Computed values

With PBEsol, we obtain for Tl2SnPbBr6 [R3, No. 146] a static permittivity of 26.1. With PBEsol, we obtain for MgAsSe2Br [C2/m] (remark: doubtful) a static permittivity of 25.5. Calculations on K4Se3S [P3m1] with PBEsol (remark: doubtful) yield a static permittivity of 7.2. When unstrained Pb3O4 (P42/mbc) is measured, the static permittivity is 17.8. With PBEsol, we obtain for lead(II,IV) oxide [Pbam, No. 55] ((100) plane strained biaxially by +1.5%) a static permittivity of 27.7. Calculations on CsBeAs [C2/m] with PBEsol yield a static permittivity of 10.5. Calculations on Mg5S4Te [I-4m2] (+1% biaxial strain in the (001) plane) with SG4 yield a static permittivity of 7.3. Calculations on K2TlInCl8 [I-4] with PBEsol yield a static permittivity of 8.3. With PBEsol, we obtain for Be2SbN3 [Cmc21, No. 36] a static permittivity of 11.9.